First-principles data

When tetragonal La5N4O3Sr2 (space group I4/mmm, #139) is calculated with r2SCAN+rVV10, the enthalpy of formation is -2.2 eV atom⁻¹.
We ran r²SCAN on V_Mn^{×} in orthorhombic Mn2Pt5W (space group Cmmm, #65) (Mn-rich limit) and found that its E_form is 2.5 eV.
We ran HSE on tetragonal Li4O5U (space group I4/m, #87) and found that its theoretical energy gap is 4.0 eV.
We ran r2SCAN+U on trigonal BaNiO2 (space group P3_121, #152) and found that its bulk modulus B_0 is 92 GPa.